crystal & space group & functional & result \\
\hline
Li3BaReN3 & R-3 & r2SCAN with spin–orbit coupling & spin splitting ΔEVB 0.00 meV; VB spin-splitting coefficient α 0.00 eV Å; energy separation of the spin-split conduction bands 0.00 meV; CB spin-splitting coefficient α 0.00 eV Å \\
CsAuThTe3 & Cmcm & r2SCAN with spin–orbit coupling & spin splitting ΔEVB 0.00 meV; VB spin-splitting coefficient α 0.00 eV Å; energy separation of the spin-split conduction bands 0.00 meV; CB spin-splitting coefficient α 0.00 eV Å \\
C14H10Ag2N2O9 & C2/c & r2SCAN with spin–orbit coupling & spin splitting ΔEVB 0.00 meV; VB spin-splitting coefficient α 0.00 eV Å; energy separation of the spin-split conduction bands 0.00 meV; CB spin-splitting coefficient α 0.00 eV Å \\
thallium vanadium sulfide (Tl3VS4) & I-43m & r2SCAN with spin–orbit coupling & spin splitting ΔEVB 0.00 meV; VB spin-splitting coefficient α 0.11 eV Å; energy separation of the spin-split conduction bands 0.00 meV; CB spin-splitting coefficient α 0.05 eV Å \\
lithium tetrahydroberyllate (Li2BeH4) & I-42m & r2SCAN with spin–orbit coupling & spin splitting ΔEVB 0.00 meV; energy separation of the spin-split conduction bands 0.00 meV \\
BaHgCr2O8 & R-3 & r2SCAN with spin–orbit coupling & spin splitting ΔEVB 0.00 meV; VB spin-splitting coefficient α 0.00 eV Å; energy separation of the spin-split conduction bands 0.00 meV; CB spin-splitting coefficient α 0.00 eV Å \\
HZO (HfZrO4) & Cmmm & r2SCAN with spin–orbit coupling & spin splitting ΔEVB 0.00 meV; VB spin-splitting coefficient α 0.00 eV Å; energy separation of the spin-split conduction bands 0.00 meV; CB spin-splitting coefficient α 0.00 eV Å \\
PbHg2ZnF8 & P2/m & r2SCAN with spin–orbit coupling & spin splitting ΔEVB 0.00 meV; VB spin-splitting coefficient α 0.00 eV Å; energy separation of the spin-split conduction bands 0.00 meV; CB spin-splitting coefficient α 0.00 eV Å \\
Fr2LiScF6 & Fm-3m & r2SCAN with spin–orbit coupling & spin splitting ΔEVB 0.00 meV; VB spin-splitting coefficient α 0.00 eV Å; ΔSO (conduction band) 0.027 eV; energy separation of the spin-split conduction bands 0.00 meV; CB spin-splitting coefficient α 0.00 eV Å \\
TlHgCl3 & Pnma & r2SCAN with spin–orbit coupling & spin splitting ΔEVB 0.00 meV; VB spin-splitting coefficient α 0.00 eV Å; energy separation of the spin-split conduction bands 0.00 meV; CB spin-splitting coefficient α 0.00 eV Å \\
K3Mg2PaO6 & C2/m & r2SCAN with spin–orbit coupling & spin splitting ΔEVB 0.00 meV; VB spin-splitting coefficient α 0.00 eV Å; energy separation of the spin-split conduction bands 0.00 meV; CB spin-splitting coefficient α 0.00 eV Å \\
SrLuSi4N7 & P63mc & r2SCAN with spin–orbit coupling & spin splitting ΔEVB 0.00 meV; energy separation of the spin-split conduction bands 0.00 meV \\
C12H16CdN2O10 & P-1 & r2SCAN with spin–orbit coupling & spin splitting ΔEVB 0.00 meV; VB spin-splitting coefficient α 0.00 eV Å; energy separation of the spin-split conduction bands 0.00 meV; CB spin-splitting coefficient α 0.00 eV Å \\
C32H30O8S2 & P-1 & r2SCAN with spin–orbit coupling & spin splitting ΔEVB 0.00 meV; VB spin-splitting coefficient α 0.00 eV Å; energy separation of the spin-split conduction bands 0.00 meV; CB spin-splitting coefficient α 0.00 eV Å \\
La3YS6 & R-3 & r2SCAN with spin–orbit coupling & spin splitting ΔEVB 0.00 meV; VB spin-splitting coefficient α 0.00 eV Å; energy separation of the spin-split conduction bands 0.00 meV; CB spin-splitting coefficient α 0.00 eV Å \\
CsPaH2F8 & P-3 & r2SCAN with spin–orbit coupling & spin splitting ΔEVB 0.00 meV; VB spin-splitting coefficient α 0.00 eV Å; energy separation of the spin-split conduction bands 0.00 meV; CB spin-splitting coefficient α 0.00 eV Å \\
C11H10Br2N4 & C2/c & r2SCAN with spin–orbit coupling & spin splitting ΔEVB 0.00 meV; VB spin-splitting coefficient α 0.00 eV Å; energy separation of the spin-split conduction bands 0.00 meV; CB spin-splitting coefficient α 0.00 eV Å \\
Na3HPo & Pm-3m & r2SCAN with spin–orbit coupling & spin splitting ΔEVB 0.00 meV; VB spin-splitting coefficient α 0.00 eV Å; energy separation of the spin-split conduction bands 0.00 meV; CB spin-splitting coefficient α 0.00 eV Å \\
SrGeN2 & Pbca & r2SCAN with spin–orbit coupling & spin splitting ΔEVB 0.00 meV; VB spin-splitting coefficient α 0.00 eV Å; energy separation of the spin-split conduction bands 0.00 meV; CB spin-splitting coefficient α 0.00 eV Å \\
Rb2SrI3Br & Immm & r2SCAN with spin–orbit coupling & spin splitting ΔEVB 0.00 meV; VB spin-splitting coefficient α 0.00 eV Å; energy separation of the spin-split conduction bands 0.00 meV; CB spin-splitting coefficient α 0.00 eV Å \\
Ag2CuBr3 & P3m1 & r2SCAN with spin–orbit coupling & spin splitting ΔEVB 2 meV; energy separation of the spin-split conduction bands 0.00 meV \\
Cs6Br2Cl3F & C2/m & r2SCAN with spin–orbit coupling & spin splitting ΔEVB 0.00 meV; VB spin-splitting coefficient α 0.00 eV Å; energy separation of the spin-split conduction bands 0.00 meV; CB spin-splitting coefficient α 0.00 eV Å \\
Cs2RbPaF8 & I-4m2 & r2SCAN with spin–orbit coupling & spin splitting ΔEVB 2 meV; energy separation of the spin-split conduction bands 0.00 meV \\
Na6MgS4 & P6_3mc & r2SCAN with spin–orbit coupling & spin splitting ΔEVB 0.00 meV; energy separation of the spin-split conduction bands 0.00 meV \\
(C8H14N2)Br2 & P-1 & r2SCAN with spin–orbit coupling & spin splitting ΔEVB 0.00 meV; VB spin-splitting coefficient α 0.00 eV Å; energy separation of the spin-split conduction bands 0.00 meV; CB spin-splitting coefficient α 0.00 eV Å \\
BaH(OH) & P4/nmm & r2SCAN with spin–orbit coupling & spin splitting ΔEVB 0.00 meV; VB spin-splitting coefficient α 0.00 eV Å; energy separation of the spin-split conduction bands 0.00 meV; CB spin-splitting coefficient α 0.00 eV Å \\
Cs3SrCd2Cl9 & P-3m1 & r2SCAN with spin–orbit coupling & spin splitting ΔEVB 0.00 meV; VB spin-splitting coefficient α 0.00 eV Å; energy separation of the spin-split conduction bands 0.00 meV; CB spin-splitting coefficient α 0.00 eV Å \\
Ba3Y2WO9 & P-3m1 & r2SCAN with spin–orbit coupling & spin splitting ΔEVB 0.00 meV; VB spin-splitting coefficient α 0.00 eV Å; ΔSO (conduction band) 0.35 eV; energy separation of the spin-split conduction bands 0.00 meV; CB spin-splitting coefficient α 0.00 eV Å \\
SrCaSiO4 & P21/m & r2SCAN with spin–orbit coupling & spin splitting ΔEVB 0.00 meV; VB spin-splitting coefficient α 0.00 eV Å; energy separation of the spin-split conduction bands 0.00 meV; CB spin-splitting coefficient α 0.00 eV Å \\
Ag2CrO4 & Fddd & r2SCAN with spin–orbit coupling & spin splitting ΔEVB 0.00 meV; VB spin-splitting coefficient α 0.00 eV Å; energy separation of the spin-split conduction bands 0.00 meV; CB spin-splitting coefficient α 0.00 eV Å \\
C16H16ClNO2S2 & Pc & r2SCAN with spin–orbit coupling & spin splitting ΔEVB 2 meV; energy separation of the spin-split conduction bands 0.00 meV \\
C16H14Cl2N4OZn & P-1 & r2SCAN with spin–orbit coupling & spin splitting ΔEVB 0.00 meV; VB spin-splitting coefficient α 0.00 eV Å; energy separation of the spin-split conduction bands 0.00 meV; CB spin-splitting coefficient α 0.00 eV Å \\